Task: estimate the r2SCAN result for the (210) surface of orthorhombic Bi2ZrO5 [#62].
Answer: surface formation energy 0.7 J/m²

Task: estimate the r²SCAN+D4 result for the (110) surface of orthorhombic Te2SeO7 [#31].
Answer: surface formation energy 0.4 J/m²

Task: estimate the r2SCAN result for orthorhombic La3Au4Al4 [#71].
Answer: V/N 22 Å³/atom

Experiment gives Cu2ZnSiS4 (orthorhombic, wurtzite-derived, Pmn21) a band gap of 3.25 eV.
Q: What does HSE06 give for wurtz-kesterite CZSiS?
A: The calculated energy band gap is 3.1 eV.

Task: estimate the r²SCAN+rVV10 result for triclinic Ag(C4H6N2S)(NO3) [#2].
Answer: shear modulus μ 9 GPa and elastic modulus 24 GPa

Task: estimate the r2SCAN result for cubic TaFe7Co24 [#221].
Answer: V/N 11 Å³/atom

Task: estimate the r²SCAN+U result for orthorhombic BaNd2CoO5 [#71].
Answer: ΔG(*OH) 0.08 eV, OER overpotential 0.58 V, reaction free energy of the OH* → O* step 1.81 eV and absolute deviation of the OH* → O* reaction free energy from 1.6 eV 0.21 eV

Task: estimate the r2SCAN result for rhombohedral ReGa31Sb8As24 [#160].
Answer: magnetization M 0.0 μ_B/atom

Task: estimate the r2SCAN result for RaCa2O3 [P-3m1].
Answer: formation energy per atom -2.9 eV per atom

Q: What does G0W0@r²SCAN (with r²SCAN's spin-orbit coupling added) give for chalcopyrite BeGeAs2?
A: The calculated energy difference between the lowest direct and fundamental quasiparticle gaps (G₀W₀ including spin–orbit coupling) is 0.37 eV.

Task: estimate the r²SCAN+U result for tetragonal CrSnSbO6 [#102].
Answer: formation energy per atom -2.0 eV per atom

Q: What does HSE06 give for rhombohedral Th3AsN3 [#148]?
A: The calculated energy band gap is 1.0 eV.

Task: estimate the r2SCAN result for the (110) surface of tetragonal CrCoPt2 [#123].
Answer: surface formation energy 2.3 J/m²

Q: What does HSE06 give for monoclinic Ca2Ge2As3P [#5]?
A: The formation energy per atom is -0.6 eV per atom.

Task: estimate the r²SCAN+U result for tetragonal LiNiNbO4 [#95].
Answer: formation energy per atom -2.4 eV per atom

Task: estimate the the study of adsorption in HSE06 (starting from r²SCAN's structures) result for the (001) surface of HfGeO4 [I41/a] (slab: large).
Answer: adsorption energy E_ads of H2O calculated with the HSE06 hybrid functional -0.84 eV, adsorption energy E_ads of NH3 calculated with the HSE06 hybrid functional -0.93 eV and HSE06 adsorption energy difference (H2O minus NH3) 0.09 eV

Q: What does HSE06 give for rhombohedral magnesium indium telluride [#166]?
A: The calculated Eg^dir is 0.92 eV and the calculated band-gap energy (incl. SOC) is 0.65 eV.

Task: estimate the r²SCAN+U+rVV10 result for cubic MgMo2O4 [#227].
Answer: smallest vertical gap to the next band up among states near the conduction band edge 0.27 eV, smallest principal value of the conduction-band effective mass tensor 0.55 m0, heaviest principal electron mass 0.55 m0, absolute CBM offset between spin channels 0.00 eV, splitting between the lowest and next conduction bands at the conduction band minimum 0.40 eV and smallest separation ΔE_min to the next band for near-edge hole states 0.10 eV

Q: What does r2SCAN give for rhombohedral Gd2NiRu3 [#166]?
A: The V/N is 17 Å³/atom.

Task: estimate the r2SCAN result for tetragonal SmMnSbO [#129].
Answer: ρ 7.01 g/cm³ and energy above the convex hull of competing phases -62 meV atom⁻¹

Task: estimate the r2SCAN result for tetragonal FeNi12Si3 [#123].
Answer: ρ 8.33 g/cm³, energy above the convex hull of competing phases 12 meV atom⁻¹, atomization energy per atom 5.00 eV per atom and density of states at the Fermi energy 0.51 per eV per atom

Task: estimate the r2SCAN result for hexagonal Fe3Ni13 [#187].
Answer: V/N 11 Å³/atom

Q: What does r²SCAN+rVV10 give for trigonal Dy3InSe2 [#164]?
A: The shear modulus μ is 37 GPa and the elastic modulus is 95 GPa.

Task: estimate the HSE06 result for tetragonal MgSnP2 [#122].
Answer: V/N 25 Å³/atom

Q: What does r2SCAN give for rhombohedral LaNiO3?
A: The shear modulus μ is 80 GPa and the elastic modulus is 210 GPa.

Q: What does r2SCAN give for the (130) surface of orthorhombic monocalcium silicate [#74]?
A: The surface formation energy is 1.0 J/m².

Q: What does r2SCAN give for Ba2NbN3 [C2/c]?
A: The calculated energy band gap is 2.3 eV.

Task: estimate the r²SCAN+U result for tetragonal rubidium iron tetrafluoride [#123].
Answer: formation energy per atom -2.8 eV per atom

Q: What does r2SCAN give for a dilute Ir dopant in Ti3GaC2 MAX phase?
A: The dilute heat of solution of Ir is -0.41 eV, the enthalpy of solution of Ir at saturation is 0.94 eV and the relaxation volume of the Ir solute is -2.1 Å^3.

Task: estimate the r2SCAN result for triclinic Li5Nb6O18 [#1].
Answer: shear modulus μ 63 GPa and elastic modulus 158 GPa

Task: estimate the r²SCAN+rVV10 result for monoclinic AgIn2AsS2 [#9].
Answer: ρ 5.16 g/cm³, energy above the convex hull of competing phases 52 meV atom⁻¹ and atomization energy per atom 3.41 eV per atom

Q: What does HSE06 give for ZnInAlS4 [I-4]?
A: The calculated Eg^dir is 3.33 eV.